First-principles data

We ran r²SCAN+rVV10 on the band of the rock of CH3 bonded to C (mixed with the C-C stretch of CH3 bonded to C; 2 modes per cell) at the reacting site after the step O-H* + Ru(EtCp)(dmpd) → O-Ru(EtCp)* + Hdmpd (dmpd = 2,4-dimethylpentadienyl) on α-cristobalite SiO2(101) with 4.9 single silanols per nm² (1.6 nm² cell) (remark: not checked against measurements; the product may have lower forms) and found that its out-of-plane IR intensity per cell is 0.1 km/mol.

We ran PBEsol on the band of the Hf-O stretch of OH bonded to Hf and In (mixed with the bend of OH bonded to Ga and In; one mode per cell) at the reacting site before the step O-H* + O-HfCl3* → (O)2HfCl2* + HCl (earlier: HfCl4 binds at O-H and loses Cl as HCl) on amorphous InGaZnO4 with 6.9 OH per nm² (1.2 nm² cell) (remark: not checked against measurements; one small patch, and a learned potential made the glass) and found that its out-of-plane IR intensity per cell is 1.6 km/mol.

We ran PBEsol on the band of the Si-Si stretch of SiH2 bonded to two Si (mixed with the Si-Si stretch of SiH3 bonded to Si; one mode per cell) at the reacting site before the step Si2H5* → SiH* + SiH4(g) (at two bonded surface atoms (Si-Si2H5 and Si-H)) on otherwise H-covered Si(110) (1.3 nm² cell) (remark: not checked against measurements; less sure, as it couples to atoms that were held) and found that its out-of-plane IR intensity per cell is 0.0 km/mol.

We ran PBEsol on the band of the skeletal bend at W bonded to five F and three Ru (mixed with the Ru-F stretch of F bonded to Ru and W; the higher in wavenumber of 2 such; one mode per cell) at the reacting site after the step WF6 → WF5* + F* on clean Ru(0001) (1.0 nm² supercell) (remark: not checked against measurements; the product may have lower forms) and found that its out-of-plane IR intensity per cell is 0.1 km/mol.

When the band of the symmetric N-H stretch of weakly hydrogen-bonded NH2 bonded to Hf and Si (one mode per cell) at the reacting site after the step N-H* + HfCl4 → N-HfCl3* + HCl on β-Si3N4(0001) with 6.0 NH2 and 6.0 NH per nm² (1.5 nm² cell) is calculated with r²SCAN+rVV10 (remark: not checked against measurements; the product may have lower forms), the out-of-plane IR intensity per cell is 0.0 km/mol.